Calculated properties

r2SCAN gives Ca2Au3Al4Sn intermetallic (P-4m2, #115) a plasma frequency of 5.32 eV, a Fermi velocity vF (rms) of 7.81 ×10⁵ m/s, a ρλ of 13.9 ×10⁻¹⁶ Ω m², a lowest free-carrier plasma energy of 4.16 eV, a maximum Drude plasma frequency of 5.81 eV and a product of resistivity and electron mean free path along the most favourable axis of 11.7 ×10⁻¹⁶ Ω m². r2SCAN gives Mg4Ga5 intermetallic (C2/m, #12) an electronic DOS at the Fermi energy of 0.29 per eV per atom. r2SCAN predicts that Sc3SbN2 (P63/mmc) has an ε1 at 633 nm of -5.5 and an imaginary part of the dielectric constant at a wavelength of 633 nm of 9.3. r2SCAN+rVV10 gives Bi3Te2Se2 (C2/m) a L* (CIELAB colour) of 79, a redness (a*) of -1, a CIELAB b* of -1 and a colour coordinate C* (CIELAB) of 1. r2SCAN predicts that the strontium palladium americium oxide Sr2PdAmO6 (P21/c, #14) has an electron occupation of the 2p subshell per oxygen atom of 4.9 and an EF-referenced center of mass of the occupied O 2p partial DOS of -3.46 eV. r2SCAN predicts that RbBi(SCN)4 (P21212, #18) has a Vzz(Rb) of -2.38 ×10²¹ V/m², a rubidium electric field gradient (EFG) asymmetry parameter of 0.28, a magnitude of CQ(Rb) of 7.68 MHz, a highest NQR transition frequency for Rb of 3.89 MHz, a Vzz(Bi) of -25.6 ×10²¹ V/m² and a bismuth electric field gradient (EFG) asymmetry parameter of 0.45. r2SCAN gives CaAl2SiN4 (Pmn21, #31) a single-crystal elastic constant C11 of 303 GPa, a single-crystal elastic constant C12 of 158 GPa, a single-crystal elastic constant C13 of 115 GPa, a single-crystal elastic constant C22 of 263 GPa, a single-crystal elastic constant C23 of 76.4 GPa and a single-crystal elastic constant C33 of 364 GPa. r2SCAN predicts that Sr2LaTaO6 (P21/c) has an electron occupation of the 2p subshell per oxygen atom of 5.0 and a centroid of the occupied O 2p PDOS (E_VBM = 0) of -1.54 eV.